formula  symmetry  case  method  remark  result
6-layer stack of BN in Ab Bc Ab Bc Ca Ab stacking  -  atomic planes listed from the bottom, A/B/C for anions and a/b/c for cations  rev-vdW-DF2  not checked against measurements; this method probably binds layers somewhat too strongly  interlayer binding energy E_b per interface 21.42 meV/Å^2
a-InGaO (In:Ga = 1:2)  -  O atom (neighbours Ga at 1.88 Å (which has 4 O), Ga at 1.90 Å (4 O), Ga at 1.91 Å (4 O); 2.08 Å from the defect) at an O vacancy (charge +2; the missing O was bonded to 3 Ga; nearest metals Ga at 2.0 Å, Ga at 2.1 Å, Ga at 2.2 Å, In at 3.2 Å and Ga at 3.7 Å), convolved with a 1 eV broadening function, energies calibrated on the observed peak of ZnO  LAK with a full core hole on r²SCAN geometries  such values missed their lab check; a learned potential made the glass; includes a lasting rearrangement of the glass  E_onset (O K-edge, σ = 0.25 Mb) 532.98 eV; center of mass of the O K-edge XAS spectrum between 528 and 548 eV 538.76 eV; E_peak (O K-edge XAS, peak 1 of 3) 534.3 eV; O K-edge XAS peak position (peak 2 of 3) 537.3 eV; energy of the 3rd of 3 absorption maxima at the oxygen K edge 546.4 eV
AlF3  -  recoiling F atom, α-AlF3 structure, bonded to 2 Al, 176-atom cell at 0 K, kicked about 3° off [11-20], 39° from pointing at a bonded neighbour, on a line that passes 0.2 Å from the F atom 4.8 Å ahead  r²SCAN molecular dynamics  -  greatest distance of the primary recoil atom from its original site for an initial kinetic energy of 11.9 eV 1.66 Å; greatest distance of the primary recoil atom from its original site for an initial kinetic energy of 14.3 eV 1.99 Å; greatest distance of the primary recoil atom from its original site for an initial kinetic energy of 17.2 eV 2.41 Å; greatest distance of the primary recoil atom from its original site for an initial kinetic energy of 20.6 eV 2.85 Å; greatest distance of the primary recoil atom from its original site for an initial kinetic energy of 22.6 eV 3.67 Å; greatest distance of the primary recoil atom from its original site for an initial kinetic energy of 24.8 eV 3.64 Å
clean (110) surface of GaAs  -  surface Ga atom (bonded to 3 As, and to F of the adsorbate; 2.4 Å below the adsorbate-free surface's top heavy atom) beside reacted ClF3 (split into Cl (on As), F (on As) and 2 × F (on Ga)), adsorbed at an areal density of 0.74/nm²  r²SCAN on r²SCAN+rVV10 geometries  other products may be lower  ground-state q_Bader(Ga) 0.99 e; Bader charge of Ga with the core hole (hole charge included) 0.96 e
cubic diamond (carbon)  -  N–Si defect pair (N_C–Si_C), charge 0, spin 1/2, about Cs symmetry, nucleus: N with 2 C at 1.44 Å and 1 Si at 1.65 Å, part of the defect, 2.04 Å from the atom with the most spin  r²SCAN on HSE06 geometries  the sign means little, as η is near 1  ¹⁴N quadrupole coupling constant e²qQ/h -4.12 MHz
wurtzite aluminum nitride  #186  Ir at the Al position (Ir_Al), charge +1, spin 1/2, about C1 symmetry, nucleus: Ir with 4 N at 1.97 to 2.06 Å, part of the defect and with the most spin  DD-PBE0 on HSE06 geometries  -  Voronoi atomic spin population ρ 0.569 electrons
clean α-Al2O3(1-102)  -  Si atom (bonded to 3 C and Cl) of intact adsorbed SiMe3Cl, adsorbed at an areal density of 0.82/nm²  PBEsol ΔSCF on r²SCAN+rVV10 geometries  not checked against measurements; at best metastable, as a reacted form is lower  Si 2p3/2 photoelectron line shift in binding energy, with Si coordinated to 3 C and one Cl in TMCS vapor set to zero -0.04 eV
H_i near the interface of nitrided SiO2 with polar-face 4H-SiC  -  4.7 Å into the 4H-SiC from interface 2, the C face, (000-1), of 4H-SiC against nitrided SiO2, bonded to 1 C at charge +1, bonded to 4 Si at charge -1  HSE06  one site in one model; its depth differs with its charge; this method missed its lab check; includes rebonding  mass-weighted structural difference between the equilibrium geometries in charge states +1 and -1 4.4 amu^½ Å
InAl7N8  Cm  Ce on Al's site, an ordered alloy, on the 2a site with 4 N neighbours at a mean 1.91 Å  r²SCAN with HSE06 band edges  not checked against measurements  upper limit of the stable charge-state range 1 e; lowest stable net charge 0.00 e
reaction cyclo[CCCHCHCH]* → CHCHCCCH* on Co/Si-terminated CoSi(100) precovered with 16.2 Si per nm²  -  slab cell with a surface area of 1.17 nm²  r²SCAN+rVV10//rev-vdW-DF2  the same calculation in rev-vdW-DF2 missed its lab check on clean surfaces' barriers; the surface itself rearranges; the layer rearranges into a lower form than its reference; an adsorbed state may be short-lived; the barrier may be far too high, as the path may not begin at the reactant's lowest pose; the layer is metastable; the slab's lower magnetic state isn't used  reverse activation barrier from the adsorbed product 1.30 eV
Mo-site Cl at the symmetric tilt grain boundary with (103) boundary plane and [010] tilt axis in C11b MoSi2  -  solute on the roomiest Mo site, 0.99 nm² of boundary per solute atom  r²SCAN  not checked against measurements  ΔE_seg from a substitutional site in bulk MoSi2 (negative = attractive) -0.90 eV
cubic molybdenum  #229  Y solute substituting for Mo at the 71° mixed dislocation with Burgers vector 1/2⟨111⟩, b = 1/2⟨111⟩, ξ ∥ ⟨111⟩, (110) glide plane, defect repeated periodically every 8.1 Å along the line  r²SCAN on PBEsol geometries  this method missed its lab check in other metals; a better site may be missing  E_b to the dislocation, positive if attractive 1.61 eV
clean (001)-oriented monoclinic HfO2 surface  -  F atom (in F4Mo; bonded to Mo; F-Mo 1.80 Å) of reacted MoF6 (split into F4Mo (on Hf and O) and 2 × F (on Hf)), adsorbed at an areal density of 0.95/nm²  r²SCAN ΔSCF on r²SCAN+rVV10 geometries  its lab check passed, but had no case like this; the surface is metastable, as it has a lower form; other products may be lower; less sure, as electrons probably drifted into a level that the hole pulls down  BE(F 1s) relative to E_vac of the surface prior to adsorption (single-line experimental calibration) 691.77 eV
(101)-oriented alpha-cristobalite SiO2 with 4.9 Q3 Si-OH surface sites per nm²  -  band of the Si-O stretch of O bonded to Si and Zr (one mode per cell) at the reacting site before the step Zr-O-H* + HfCl4 → Zr-O-HfCl3* + HCl (earlier: ZrCl4 binds at O-H and loses Cl as HCl, then H2O replaces the grafted group's Cl with OH, releasing HCl (three times)), 1.6 nm² per periodic cell  PBEsol  such values missed their lab check in r2SCAN+rVV10  harmonic frequency 1010 cm^-1
reaction Zr(N(CH3)2)2* + H* → Zr(N(CH3)2)* + HN(CH3)2* on Al-terminated D023-ZrAl3(110)  -  -  harmonic transition-state theory on r²SCAN+rVV10//rev-vdW-DF2  the same calculation in rev-vdW-DF2 missed its lab check on barriers; the saddle is only one stage's, and another may be higher; DFT didn't follow the whole path  log10 of the forward rate constant in s⁻¹ at 200 °C, per site at unit coverages -3.5; log10 of the forward rate constant in s⁻¹ at 300 °C, per site at unit coverages -0.4; log10 of the forward rate constant in s⁻¹ at 400 °C, per site at unit coverages 1.8; 300 °C reverse rate constant per site at unit coverages, log10(k/s⁻¹) 6.0
rearranged form of amorphous Si3N4 with NH2 and NH  -  one impact of a neutral 25 eV Ne atom, incident along the normal, aimed at a point 0.1 Å from the highest Si atom, on a line that passes 0.60 Å from H 0.7 Å above the top and 0.66 Å from N at the top, slab at 0 K  r²SCAN molecular dynamics  one trajectory, not a mean; a learned potential made the glass  largest kinetic energy acquired by a recoiling H atom of the target 4.97 eV
fluorine-doped 2H-MoSe2 (P63/mmc) at a doping level of 6.7×10²⁰ atoms/cm³ (2.08% Se-site substitution)  -  3D bulk layered phase, charge-neutral ordered dopants, undoped r2SCAN+rVV10 cell, dopant site with only a mirror plane (m), no spin-orbit  LAK on r²SCAN+rVV10 geometries  not checked against measurements; another form is close in energy, and other methods may prefer it  calculated majority-spin in-gap impurity band centroid above the valence band edge 0.25 eV; calculated lower edge of the majority-spin in-gap impurity band relative to the VBM 0.21 eV; calculated upper limit of the majority-spin band of impurity gap states above the valence-band maximum (VBM) 0.27 eV; electron occupancy of the in-gap impurity band in the majority-spin channel 100 %; F character of the majority-spin in-gap impurity band 5 %; weight of the majority-spin in-gap impurity band on the neighbors of F 60 %
Cu diffusion along the coincidence interface of Ru(0001) with β-Si3N4(0001)  -  matched at 25:3 surface cells, rotated by 30°, Si3N4 strained by 2.6% and 2.6%  PBEsol  the same calculation in r2SCAN missed its lab check; an idealized interface  migration barrier of the Cu_Ru–V_Ru complex in the [2-1-10] direction 2.43 eV; migration barrier of the Cu_Ru–V_Ru complex in the [01-10] direction 2.43 eV; copper interstitial or interstitialcy migration barrier in the [2-1-10] direction 2.27 eV; copper interstitial or interstitialcy migration barrier in the [01-10] direction 2.27 eV
a-GaZnO (Ga:Zn = 1:2)  -  O atom (bonded to 3 Ga; 3.10 Å from the defect) at interstitial H (charge +1; as a hydroxyl; nearest metals Zn at 2.3 Å, Zn at 2.5 Å, Ga at 2.6 Å, Zn at 2.8 Å and Ga at 2.9 Å)  r²SCAN  such values missed their lab check; a learned potential made the glass; includes a lasting rearrangement of the glass  ¹⁷O quadrupole coupling C_Q (eQV_zz/h) -3.75 MHz; quadrupolar asymmetry parameter η_Q 0.77
Ni3Si  Pm-3m  P trapped at a vacancy of Si, P next to 12 Ni  PBEsol on rescaled r²SCAN geometries  not checked against measurements; the small cell strains the interstitial, raising its energy  binding energy of interstitial phosphorus to the vacancy excluding ZPE (positive for attraction) 6.29 eV; zero-point-corrected vacancy binding energy E_bind of interstitial P (ZPE from r2SCAN, positive when binding is favorable) 6.33 eV
the gas-phase abstraction SiHCl3 + O → SiCl3 + OH  -  -  transition-state theory with Eckart tunneling on r²SCAN-D4//ωB97X-D3(BJ)  -  log10 k at 400 °C (high-pressure limit, k in cm³ molecule⁻¹ s⁻¹) -9.9
aqueous conversion of [VO(C2H5O7P2)(OH)(H2O)2]²⁻ (distorted octahedral, doublet, ligand bound by 2 phosphoryl O, protonated at alcohol O and phosphoryl O) to [VO(C2H5O7P2)(OH)(H2O)]²⁻ (square pyramidal, doublet, ligand bound by 2 phosphoryl O, protonated at alcohol O and phosphoryl O)  -  balanced by liquid water; ligand, in any protonation state: 1-hydroxyethane-1,1-diphosphonate  PBE0-D3(BJ)/SMD//B3LYP-D4 with no outer waters  not checked against measurements  standard Gibbs energy change (ΔG°, 25 °C) -0.1 kJ/mol
clean beta-phase Ga2O3(010) substrate after WCl5 adsorption  -  coverage 0.73 per nm², reacted: split into WCl4 (on Ga and O) and Cl (on Ga), 1 W-Cl bond opened  ωB97M-V//r²SCAN+rVV10  not checked against measurements; the surface is metastable, as it has a lower form; other products may be lower  adsorption energy of the reacted state relative to the gas-phase molecule (negative if exothermic) -5.26 eV
(Zn, Ti) co-doped layered hexagonal GaN with 16.7% Zn and 16.7% Ti on the cation sites, layers held flat  -  in-plane lattice fixed to that of wurtzite (0001) at +2% biaxial strain, one Ga32Zn8Ti8N48 special quasirandom structure  PBEsol  not checked against measurements  ΔE vs. wurtzite film 292.4 meV per formula unit